Task: estimate the r²SCAN result for orthorhombic K1 O3 V1 (Pbcm, no. 57) (on the r2SCAN+rVV10 structure).
Answer: high-frequency dielectric constant 3.22